Li2TaNbO4 [P-6m2] by DFT-r2SCAN => formation energy -2.5 eV atom⁻¹
CrAsS [Pca2_1] by DFT-r2SCAN => formation energy -0.6 eV atom⁻¹
TcSiB [Pnma] by DFT-r2SCAN => formation energy -0.4 eV atom⁻¹
YBiTe3 [R-3m] by r2SCAN+rVV10 => formation energy -0.9 eV atom⁻¹
TcMnAs [Ama2] by DFT-r2SCAN => formation energy -0.3 eV atom⁻¹
Ho5In3 [C2/m] by DFT-r2SCAN => formation energy -0.5 eV atom⁻¹
K4Mn7As6 [C2] by DFT-r2SCAN => formation energy -0.6 eV atom⁻¹
CsAg2I3 [P-4m2] by r2SCAN+rVV10 => formation energy -0.8 eV atom⁻¹
Sr2CaBr6 [Pnnm] by r2SCAN+rVV10 => formation energy -2.3 eV atom⁻¹
TlSr2I5 [Cc] by DFT-PBE => formation energy -1.4 eV atom⁻¹
tantalum pentabromide [C2/m] by rev-vdW-DF2 => formation energy -0.9 eV atom⁻¹ [measured: TaBr5 (phase not stated): formation enthalpy = -602.9 kJ/mol (298 K)]
TiGeBr6 [R-3] by HSE06+D3 => formation energy -0.9 eV atom⁻¹
TlAgTeO3 [Iba2] by r2SCAN+rVV10 => formation energy -0.8 eV atom⁻¹
Ta2Os3Ir3 [P6_3/mmc] by DFT-PBE => formation energy -0.4 eV atom⁻¹
sodium pertechnetate [I-42m] by DFT-r2SCAN => formation energy -1.7 eV atom⁻¹
silicon dioxide [Pmc2_1] by DFT-r2SCAN => formation energy -3.0 eV atom⁻¹ [measured: SiO2 (phase not stated): formation enthalpy = -910.9 kJ/mol (298 K)]
CsTl3F4 [Pm] by DFT-r2SCAN => formation energy -2.1 eV atom⁻¹
monoclinic germanium phosphide [C2/m] by r2SCAN+D4 => formation energy 0.0 eV atom⁻¹ [measured: formation enthalpy = -21 kJ/mol, or -0.109 eV/atom (298.15 K)]
CrMoCl6 [R-3] by DFT-PBE => formation energy -0.9 eV atom⁻¹
ZnB2S4 [I-4] by DFT-PBE => formation energy -0.5 eV atom⁻¹
Tl2PtI4 [P2_1/c] by r2SCAN+rVV10 => formation energy -0.5 eV atom⁻¹
CsB2F7 [C2] by DFT-PBE => formation energy -2.9 eV atom⁻¹
Gd10Mg4Zn5 [I4/m] by DFT-r2SCAN => formation energy -0.2 eV atom⁻¹
Gd2PtGe [Amm2] by DFT-r2SCAN => formation energy -1.1 eV atom⁻¹